| formula | symmetry | functional | remark | formation enthalpy [eV/atom] |
|---|---|---|---|---|
| cubic Y-Ag-Ga compound YAg₄Ga | F4̄3m, no. 216 | r2SCAN | - | -0.16 |
| BaLaGa2Ge2 | P-3m1 | HSE06 | doubtful: it includes the strain energy of another functional's geometry | -0.70 |